Computed values

crystal & space group & system & theory & remark & result \\
\hline
($\bar{1}$11)-oriented monoclinic HfO$_{2}$ after surface hydroxylation (2.3 × 10¹⁴ terminal and 2.3 × 10¹⁴ bridging OH groups/cm²) & - & surface O atom (bonded to 3 Hf, and to Si of the adsorbate; 1.3 Å below the adsorbate-free surface's top heavy atom) beside the adsorbed product of the step O-H* + SiPh(OMe)3 → O-SiPh(OMe)2* + MeOH, coverage 0.76 × 10¹⁴ cm⁻² & r2SCAN on r2SCAN+rVV10 geometries & the product may have lower forms & Bader charge of O (ground state) -1.46 e; Bader charge of O (with the core hole, counting its charge) -0.88 e \\
quartz (silicon dioxide) & P3$_{2}$21 & B$_{\mathrm{Si}}$, charge -1, atom: O with 1 B at 1.47 Å and 1 Si at 1.58 Å, 1.5 Å from the defect & r2SCAN meta-GGA & - & Bader charge of O (ground state) -1.60 e; change in the Bader charge of O (from the perfect crystal) 0.02 e \\
clean α-Al$_{2}$O$_{3}$(0001) & - & surface O atom (bonded to 5 Al; 2.2 Å below the adsorbate-free surface's top heavy atom; one of 3 alike) beside reacted SiH3Cl (split into SiH3 (on O) and Cl (on Al)), coverage 0.73 × 10¹⁴ cm⁻² & r2SCAN on r2SCAN+rVV10 geometries & other products may be lower & Bader charge of O (ground state) -1.70 e; Bader charge of O (with the core hole, counting its charge) -0.99 e; range of the initial-state O 1s shifts over the like atoms (highest less lowest) 0.25 eV \\
hydroxylated anatase TiO$_{2}$(001) slab with 4.7 terminally bound OH per nm² of surface & - & surface O atom (bonded to H and Ti, and to Ti of the adsorbate; donating an H bond to O; level with the adsorbate-free surface's top heavy atom) beside the adsorbed product of the step O-Ti(OiPr)3* + O3 → O-Ti(OiPr)2(OCMe2-OOOH)* (earlier: Ti(OiPr)4 binds at O-H and loses OiPr as iPrOH), coverage 0.78 × 10¹⁴ cm⁻² & r2SCAN on r2SCAN+rVV10 geometries & the real surface's full reconstruction is left out; the product may have lower forms & Bader charge of O (ground state) -1.26 e; Bader charge of O (with the core hole, counting its charge) -0.82 e \\
a-HfO$_{2}$/a-SiO$_{2}$ capacitor with TiN(001) top and bottom electrodes and an extra 1.7 O atoms per nm² & - & O atom (bonded to 1 Al at 1.89 Å, 2 Hf at 2.07 to 2.16 Å and 1 Ti at 2.22 Å; bonded to the added Al; 2.1 Å into the amorphous HfO2 from the electrode's outer plane) at Al on N's site (2.3 Å into the amorphous HfO2 from the electrode's outer plane) in a stack & r2SCAN meta-GGA & one small model of the interface; includes a wider rearrangement of the stack; atoms move off their sites & Bader charge of O (ground state) -1.51 e; gain of electrons on the atom with a core hole (in the bands within about 1 eV of the Fermi level) 0.00 \\
4H-SiC(0001):H (one H on every first-layer Si) & - & O atom (in OH; bonded to H, and to Si of the surface) of reacted atomic O (turned into OH (with H from the slab, on Si)), coverage 1.02 × 10¹⁴ cm⁻² & r2SCAN on r2SCAN+rVV10 geometries & other products may be lower & Bader charge of O (ground state) -1.45 e; Bader charge of O (with the core hole, counting its charge) -0.85 e; adsorbate's gain of Bader electrons with the core hole (which overstates the charge transfer) 0.21 \\
Ru(0001)-(2×2) with 0.25 ML of O in hcp sites & - & O atom (bonded to C, and to Ru of the surface) of intact adsorbed EtCOOH, coverage 0.99 × 10¹⁴ cm⁻² & r2SCAN on r2SCAN+rVV10 geometries & - & Bader charge of O (ground state) -1.21 e; Bader charge of O (with the core hole, counting its charge) -0.74 e; adsorbate's gain of Bader electrons with the core hole (which overstates the charge transfer) 0.51 \\
α-stannous oxide & P4/nmm & H$_{\mathrm{i}}$–H$_{\mathrm{i}}$ center, charge 0, atom: O with 4 Sn at 2.19 to 2.25 Å, 2.3 Å from the defect & r2SCAN meta-GGA & - & Bader charge of O (ground state) -1.31 e; change in the Bader charge of O (from the perfect crystal) 0.01 e \\
a-InGaZnO$_{4}$ with OH coverage of 6.9 nm⁻² & - & surface O atom (bonded to 2 Zn, and to Si of the adsorbate; 1.1 Å below the adsorbate-free surface's top heavy atom) beside intact adsorbed SiHCl3, coverage 0.86 × 10¹⁴ cm⁻² & r2SCAN on r2SCAN+rVV10 geometries & one small patch, and a learned potential made the glass; the surface is metastable, as it has a lower form; at best metastable, as a reacted form is lower; a bond of the surface opens & Bader charge of O (ground state) -1.46 e; Bader charge of O (with the core hole, counting its charge) -0.88 e \\